ZrTiSe4 (space group P2/m), Ag(Zr), substituted fraction x = 1/4 by vdW-DF3-opt1 → electronic density of states near the Fermi level (within about 0.4 eV) 0.365 states/eV per atom
HfPt3Pd4 (space group C2/m), Ti(Hf), substituted fraction x = 1/4 by r²SCAN → electronic density of states near the Fermi level (within about 0.4 eV) 0.788 states/eV per atom
TiPtSi (space group P63mc), Zn(Pt), substituted fraction x = 1/12 by vdW-DF2 → electronic density of states near the Fermi level (within about 0.4 eV) 0.575 states/eV per atom
Np4O4IBr3 (space group I4mm) by rev-vdW-DF2 (remark: doubtful) → electronic density of states near the Fermi level (within about 0.4 eV) 1.792 states/eV per atom, electron spin polarization in an energy window around EF 99.87 %
InGa3As4 (space group Pm-3m) by GGA-PBEsol → electronic density of states near the Fermi level (within about 0.4 eV) 0.498 states/eV per atom
pentatitanium trisilicide (space group I4/mcm) by r²SCAN → electronic density of states near the Fermi level (within about 0.4 eV) 1.000 states/eV per atom
Ca5InGa2 (space group Fmmm), neutral Ca(Ga), supercell of 32 atoms by r²SCAN → electronic density of states near the Fermi level (within about 0.4 eV) 0.698 states/eV per atom
MgTiPdIn (space group P4mm), Co(Pd), Co doping level: 25% by r²SCAN → electronic density of states near the Fermi level (within about 0.4 eV) 0.605 states/eV per atom
YCo3Ga2 (space group P6/mmm), La(Y) (6-fold site), substituted fraction x = 1/6 by HSE → electronic density of states near the Fermi level (within about 0.4 eV) 0.314 states/eV per atom, electron spin polarization in an energy window around EF -8.61 %, total spin magnetic moment of the cell 26.56 μB, maximum local spin moment 2.058 μB
Cu3SbTe4 (space group Pmn21) by r2SCAN+D4 → electronic density of states near the Fermi level (within about 0.4 eV) 0.370 states/eV per atom
Rh2Sb (space group Pnma), neutral Rh vacancy (site 2 of 2), 24-atom cell by LDA → electronic density of states near the Fermi level (within about 0.4 eV) 0.649 states/eV per atom
Ti4RuAlN2 (space group P-6m2), Ir(Ru), substituted fraction x = 1/4 by GGA-PBEsol → electronic density of states near the Fermi level (within about 0.4 eV) 0.541 states/eV per atom